{"formula": "InVO₄-I", "xc": "HSE", "remark": "doubtful: it includes the strain energy of another functional's geometry", "formation energy [eV per atom]": -2.11}
{"formula": "trigonal MgPd₃Cu₂", "sg": "P3̄m1", "case": "(101̄0)-oriented surface, d_slab = 14.7 Å", "xc": "HSE", "density of states within about 0.2 eV of the Fermi level [states/eV per atom]": 0.195}
{"formula": "monoclinic Ag₂CuIn₄", "sg": "C2/m", "case": "(001)-oriented surface, d_slab = 5.4 Å", "xc": "r²SCAN", "computed band gap [eV]": 0.00}
{"formula": "hexagonal Ca₅Bi₃", "sg": "P6₃/mcm", "case": "neutral vacant Ca site (3-fold site), 32-atom simulation cell", "xc": "GGA-PBEsol", "density of states within about 0.4 eV of the Fermi level [states/eV per atom]": 0.259}